(010) B4PAs2Sb surface (space group Cm), 8.5 Å thin film by r2SCAN → electron affinity (EA) 4.7 eV
(100) RbLiWO4 surface (space group I-4), 8.6 Å thin film by PBEsol → electron affinity (EA) 2.6 eV
(010) TlTaSe3 surface (space group Pnma), 7.2 Å thin film by r2SCAN → electron affinity (EA) 4.0 eV
SrCaZnPAs (space group Cmc21), Zn(P)× center, supercell size: 30 atoms, reference: pure elements by AM05 (remark: doubtful: it includes the strain energy of another functional's geometry) → formation enthalpy 3.7 eV
Ti6CoCu5 (space group Cmm2), (010) surface, 6.5 Å film by PBEsol → density of electronic states g(E) within roughly 0.2 eV on either side of the Fermi level 0.862 states/eV per atom
(11-20) Pt2NiAg surface (space group R-3m), 4.1 Å thin film by HSE06 → density of electronic states g(E) within roughly 0.2 eV on either side of the Fermi level 0.303 states/eV per atom, spin polarisation in the vicinity of the Fermi level -6.40 %, largest on-site spin moment 1.423 Bohr magnetons
Cs2V5O13 (space group I4mm), neutral O vacancy (site 3 of 4), 40-atom cell, from the pure elements by PBEsol → formation enthalpy 4.4 eV
rubidium permanganate (RbMnO4) (space group Pnma), (001) slab, 3.8 Å thin film by optPBE-vdW (remark: doubtful: it includes the strain energy of another functional's geometry) → surface formation energy 0.2 J/m2
PtAl3InGa (space group I212121) by r2SCAN → density of electronic states g(E) within roughly 0.4 eV on either side of the Fermi level 0.262 states/eV per atom, enthalpy of mixing ΔH_mix from the P4/mmm end members PtAl4Ga and PtIn4Ga 41.61 meV per atom
(001) MgZrRh surface (space group Pnma), 4.1 Å thin film by HSE06 (remark: doubtful: it includes the strain energy of another functional's geometry) → surface formation energy 1.9 J/m2
ScCu2Si2 (space group I4/mmm) by r2SCAN → unit-cell parameter a 3.807 Å, c 10.02 Å
(11-20) HfPo surface (space group P63/mmc), 9.3 Å thin film by r²SCAN+SOC → work function 3.6 eV
MgScRhZn (space group F-43m), Pt(Rh) center, site fraction 1/8 by PBEsol → substitutional energy -0.9 eV
CuAgAl2S2Te2 (space group P1) by WC → bulk modulus K 66 GPa
RuNiSi (space group Pnma) by PBEsol → polycrystalline transverse sound velocity 3.382 km s⁻¹, elastic-constant Debye temperature TD 496.4 K
(010) NiPS surface (space group Pca21), 11.0 Å thin film by BEEF-vdW → density of electronic states g(E) within roughly 0.2 eV on either side of the Fermi level 0.544 states/eV per atom